## [Cr(C6H6O7)(H2O)4]⁺(aq), octahedral, quartet, ligand bound by 1 alcohol O and 1 carboxyl O, protonated at carboxyl O ×2; ligand, in any protonation state: citrate
ωB97M-V/SMD//B3LYP-D4 with no outer waters results
net atomic charge of chromium from intrinsic atomic orbitals: 1.52 e
total IAO partial charge on citrate: -1.10 e
average intrinsic atomic orbital (IAO) charge per coordinated water molecule: 0.15 e
partial charge on the most positive H atom from intrinsic atomic orbital analysis: 0.445 e
net spin population (α − β) on Cr: 2.91

## aqueous [Cr(C4H3O6)(H2O)3], octahedral, quartet, ligand bound by 1 alcohol O and 2 carboxyl O, protonated at alcohol O; ligand, in any protonation state: L-tartrate
ωB97M-V/SMD//B3LYP-D4 with no outer waters results
net atomic charge of chromium from intrinsic atomic orbitals: 1.49 e
net IAO charge of the L-tartrate ligand: -1.98 e
average intrinsic atomic orbital (IAO) charge per coordinated water molecule: 0.16 e
partial charge on the most positive H atom from intrinsic atomic orbital analysis: 0.444 e
net spin population (α − β) on Cr: 2.92